DFT results

M-type GdTaO4, (010) face, terminated by 2 O, with Gd beneath, from the bulk band edges / DFT (r2SCAN) / conduction band minimum below the vacuum level: 3.10 eV